Os2Al3 (I4/mmm, #139), antisite Os on the Al sublattice (Os_Al), Wyckoff position 2a of Al | DFT (PBEsol) | local magnetic moment of the Os defect atom along the cell's 0.93 μB